Simulation summary

- SrH2GeO2BrCl (Cm): MACE-MPA-0 (machine-learned potential) lowest optical phonon at the zone centre (negative if imaginary) -164.0 cm⁻¹
- Ag2Zn2AlGaTe6 (P1), at 6 GPa: GGA-PBEsol lowest optical phonon at the zone centre (negative if imaginary) 10.77 cm⁻¹
- Na2AuCl (sodium gold chloride) (Fm-3m): DFT-LDA lowest optical phonon at the zone centre (negative if imaginary) 80.18 cm⁻¹
- ordered Sr0.5Ca0.5O2 (P2/c): SevenNet-0 (machine-learned potential) lowest optical phonon at the zone centre (negative if imaginary) 94.93 cm⁻¹
- Ca3 Se1 Te2 (Immm): GGA-PBEsol lowest optical phonon at the zone centre (negative if imaginary) 71.79 cm⁻¹
- LaNiGe2 (lanthanum nickel germanide) (R-3m): HSE12s lowest optical phonon at the zone centre (negative if imaginary) 121.4 cm⁻¹
- intermetallic Co5Ni (P4/mmm), at the lattice parameters of Rh5Ni: GGA-PBEsol lowest optical phonon at the zone centre (negative if imaginary) 78.46 cm⁻¹
- BeHgCdSe3 (beryllium mercury cadmium selenide) (Imm2): r2SCAN meta-GGA lowest optical phonon at the zone centre (negative if imaginary) 21.31 cm⁻¹
- BaLaAgS3 (barium lanthanum silver sulfide) (Cmcm), -3% axial strain in the [001] direction: r2SCAN meta-GGA lowest optical phonon at the zone centre (negative if imaginary) 49.57 cm⁻¹
- Br1 S1 Tb1 (P4/nmm): PBEsol+U lowest optical phonon at the zone centre (negative if imaginary) 13.67 cm⁻¹
- ordered NaCd0.5Zn1.5Al0.5Ga0.5S4 (P1): GGA-PBEsol lowest optical phonon at the zone centre (negative if imaginary) 53.44 cm⁻¹, mean electronic relative permittivity 5.201, long-wavelength refractive index (mean over directions) 2.280
- Ag3Si2 (silver silicide) (R-3m): SevenNet-l3i5 (machine-learned potential) lowest optical phonon at the zone centre (negative if imaginary) 30.92 cm⁻¹
- AuCu I, +2% axial strain in the [110] direction: EAM (force field) (remark: doubtful: it relaxed to a cell whose proportions differ from the given one's by over 8%) lowest optical phonon at the zone centre (negative if imaginary) 141.3 cm⁻¹
- intermetallic Sr2PtAl (Amm2): GGA-PBEsol lowest optical phonon at the zone centre (negative if imaginary) 59.97 cm⁻¹, electron-phonon coupling constant λ 0.275, electrons' mean free path at 300 K 8.151 nm
- SrCu2Se2 (strontium copper selenide) (I4/mmm): GGA-PBEsol lowest optical phonon at the zone centre (negative if imaginary) 80.68 cm⁻¹
- vanadium(II) oxide (P4/nmm), +0.75% [100]/[001] shear strain: HSEsol (remark: doubtful: the cell may not be fully relaxed) lowest optical phonon at the zone centre (negative if imaginary) 53.80 cm⁻¹